* cation-deficient rocksalt Zn0.67Mg0.33O with 4.17% In and 2.08% compensating vacancies on the cation sublattice, σ = 0, single SQS configuration, Zn29Mg16In2O48: r2SCAN+rVV10 effective coordination number of O 5.8, mean bond length of O 2.120 Å
* monoclinic (P21/c) Hf0.75Zr0.25O2 with Gd on 6.25% of the cation sites and compensating vacancies on 1.56% of the O sites, stress-free, one quasi-random Hf23Zr7Gd2O63 cell: r2SCAN+rVV10 effective coordination number of O 3.4, mean bond length of O 2.134 Å
* polar orthorhombic (Pca21) Hf0.5Zr0.5O2 with Sr on 3.12% of the cation sites and compensating vacancies on 1.56% of the O sites, epitaxially strained to the (111) plane of the polar phase at -1% biaxial strain, in its own lowest-energy orientation, single Zr16Hf15SrO63 SQS: r2SCAN+rVV10 effective coordination number of O 3.4, mean bond length of O 2.130 Å
* zinc blende ZnO co-doped with 8.33% Na and 8.33% Y on the cation sites, σ = 0, single SQS configuration, Zn40Na4Y4O48: r2SCAN+rVV10 effective coordination number of O 3.8, mean bond length of O 1.990 Å
* m-phase ZrO2 (P21/c) containing strontium at 6.25% and tungsten at 6.25% of all cations, σ = 0, single SQS configuration, Zr28Sr2W2O64: r2SCAN+rVV10 effective coordination number of O 3.2, mean bond length of O 2.129 Å
* P42/nmc tetragonal ZrO2 containing 3.12% barium and 3.12% molybdenum on the metal sites, σ = 0, single SQS configuration, Zr30BaMoO64: r2SCAN+rVV10 effective coordination number of O 3.1, mean bond length of O 2.130 Å
* calcium and niobium co-doped o-HfO2 (Pbcn), dopant contents 6.25% Ca and 12.5% Nb of cation sites, σ = 0, single SQS configuration, Hf26Nb4Ca2O64: r2SCAN+rVV10 effective coordination number of O 2.8, mean bond length of O 2.069 Å
* Y-doped antipolar orthorhombic Pbca Hf0.5Zr0.5O2 with 12.5% Y on the cation sites and 3.12% charge-compensating O vacancies on the O sites, epitaxially strained to the (111) plane of the polar phase at -2% biaxial strain, in its own lowest-energy orientation, single Hf14Zr14Y4O62 SQS: r2SCAN+rVV10 effective coordination number of O 3.4, mean bond length of O 2.134 Å